Computed values

Calculations on IrF$_{6}$(a) → IrF$_{5}$(a) + F(a) on the Ir(211) surface with a preadsorbed aluminum density of 3.7 atoms/nm² (1.09 nm² cell) with optB88-vdW//rev-vdW-DF2 (remark: the same calculation in rev-vdW-DF2 missed its lab check on clean surfaces' barriers; the surface itself rearranges; it may split as it lands) yield a reaction barrier measured from the adsorbed reactant of 0.00 eV.

With r²SCAN+rVV10//rev-vdW-DF2, we obtain for MoF* → Mo* + F* on Si-terminated Mo$_{3}$Si(110) with 5.9 F/nm² preadsorbed (1.35 nm² cell) (remark: the same calculation in rev-vdW-DF2 missed its lab check on clean surfaces' barriers; the layer rearranges into a higher form than its reference, and a lower one may exist; the barrier may be too high, as the path starts above the reactants' lowest state) a reaction barrier measured from the adsorbed reactant of 1.03 eV.

Calculations on the reaction iPr-amd* → CH3CH(CH3)NCCH3* + CH3CH(CH3)N* on Al-terminated NiAl(100) (iPr-amd: N,N'-diisopropylacetamidinate) with RPBE//rev-vdW-DF2 yield a reaction barrier measured from the adsorbed reactant of 0.48 eV.

With r²SCAN+rVV10//rev-vdW-DF2, we obtain for cyclo[CH(SiH$_{2}$)CHCHCHCH]* ⟶ (Cp)* + SiH$_{2}$* on CoSi$_{2}$(110) with mixed Co/Si termination (remark: the same calculation in rev-vdW-DF2 missed its lab check) a reaction barrier measured from the adsorbed reactant of 0.69 eV.

Calculations on the reaction Ni(tmeda)* → Ni(CH3N(CH2)CH2CH2N(CH3)CH3)* + H* on Al-terminated Ni2Al3(10-11) (tmeda: tetramethylethylenediamine) with RPBE//rev-vdW-DF2 yield a reaction barrier measured from the adsorbed reactant of 1.48 eV.

With optB88-vdW//rev-vdW-DF2, we obtain for the C–C scission C2(a) → 2 C(a) on the Rh(100) slab (remark: the same calculation in rev-vdW-DF2 missed its lab check) a reaction barrier measured from the adsorbed reactant of 0.91 eV.

With rev-vdW-DF2, we obtain for the decomposition of SiF2I2* into SiFI2* and F* over the Mo/Si-terminated (110) facet of MoSi2 in its tetragonal phase (remark: this method missed its lab check; the barrier may be too low, as DFT didn't follow the whole path) a reaction barrier measured from the adsorbed reactant of 0.75 eV and an apparent activation barrier, referenced to the gas-phase reactant of -1.42 eV.

With optB88-vdW//rev-vdW-DF2, we obtain for CHCCHCC* → CHCC* + CHC* on the Al/Ir-terminated IrAl(110) surface with 15.6 preadsorbed Al atoms/nm² (1.02 nm² cell) (remark: the same calculation in rev-vdW-DF2 missed its lab check on clean surfaces' barriers; the surface itself rearranges; the barrier may be too high, as the path starts above the reactants' lowest state) a reaction barrier measured from the adsorbed reactant of 1.64 eV.